Computed values

Calculations on La2Y2SbBi3 [Pmm2, orthorhombic] (2 + 2 superlattice) with rVV10 (remark: doubtful: it includes the strain energy of another functional's geometry) yield a ΔH_f of -1.01 eV/atom.

With DFT-PBEsol, we obtain for CsSnClIBr [Pmmm] (1 + 1 superlattice) a ΔH_f of -1.27 eV/atom.

Calculations on HfZrS2SeTe [Cm] (1 + 1 superlattice) with DFT (LDA) (remark: doubtful: it includes the strain energy of another functional's geometry) yield a ΔH_f of -1.38 eV/atom.

Calculations on Bi2LiNaTe4 [Pmma, orthorhombic] (2 + 2 superlattice) with PET-OMat-S (machine-learned potential) yield a ΔH_f of -0.48 eV/atom.

With DFT-PBEsol, we obtain for PdPtAu2 [P-6m2] (2 + 2 superlattice) a ΔH_f of 0.01 eV/atom.

Calculations on GaBP2 [P3m1, trigonal] with DFT-PBEsol yield a ΔH_f of -0.15 eV/atom.

With DFT-PBEsol, we obtain for K2PtSeS [Pmmm] (1 + 1 superlattice) (remark: doubtful: it includes the strain energy of another functional's geometry) a ΔH_f of -0.92 eV/atom.

With PBE+D3(BJ), we obtain for MoWSe2S2 [P3m1, trigonal] (2 + 2 superlattice) a ΔH_f of -0.79 eV/atom.

With DFT-PBEsol, we obtain for AgNaO [P4/mmm, tetragonal] (2 + 2 superlattice) a ΔH_f of -0.50 eV/atom.

Calculations on ReWNb [Cmme, orthorhombic] (2 + 2 superlattice) with MACE-MPA-0 (machine-learned potential) yield a ΔH_f of -0.07 eV/atom.

Calculations on Nb5TaC3N3 [P31m, trigonal] (1 + 1 superlattice) with DFT (LDA) (remark: doubtful: it includes the strain energy of another functional's geometry) yield a ΔH_f of -1.07 eV/atom.

Calculations on GaIn2Sb3 [P3m1, trigonal] with DFT-PBE yield a ΔH_f of -0.12 eV/atom.

Calculations on PdNiBaAs2 [P2_1/m, monoclinic] (1 + 1 superlattice) with DFT-PBEsol yield a ΔH_f of -0.71 eV/atom.

Calculations on PdNiPt2Ge2Si2 [Pm, monoclinic] (1 + 1 superlattice) with DFT-r2SCAN (remark: doubtful: it includes the strain energy of another functional's geometry) yield a ΔH_f of -0.48 eV/atom.

With DFT-PBE, we obtain for In2AlGaAsSb3 [Pm] (2 + 2 superlattice) a ΔH_f of -0.16 eV/atom.

With PET-OMat-S (machine-learned potential), we obtain for CuCo [P4/mmm, tetragonal] (3 + 3 superlattice) a ΔH_f of 0.06 eV/atom.

With DFT-PBEsol, we obtain for ZrSc2As2S2 [Pmmm, orthorhombic] a ΔH_f of -1.37 eV/atom.

With PW91, we obtain for BiNbLi2O6 [R-3, rhombohedral] (1 + 1 superlattice) (remark: doubtful: it includes the strain energy of another functional's geometry) a ΔH_f of -1.90 eV/atom.

Calculations on YAl2SiGe [P3m1] (3 + 3 superlattice) with DFT-PBE (remark: doubtful: it includes the strain energy of another functional's geometry) yield a ΔH_f of -0.40 eV/atom.

Calculations on YTaGe2 [Pmc21] with r2SCAN+rVV10 (remark: doubtful: it includes the strain energy of another functional's geometry) yield a ΔH_f of -0.46 eV/atom.

With RPBE, we obtain for SnVS4 [P-3m1, trigonal] (remark: doubtful: it includes the strain energy of another functional's geometry) a ΔH_f of -0.41 eV/atom.

Calculations on NiCoCrTiSb2 [R3m, rhombohedral] (1 + 1 superlattice) with DFT-PBEsol yield a ΔH_f of -0.31 eV/atom.

Calculations on In3GaTe2Se2 [P3m1] with MACE-MPA-0+D3(BJ) (machine-learned potential) yield a ΔH_f of -0.37 eV/atom.

Calculations on PbSnSi2Ge4 [P3m1, trigonal] (1 + 1 superlattice) with PET-OMAD-S (machine-learned potential) yield a ΔH_f of 0.17 eV/atom.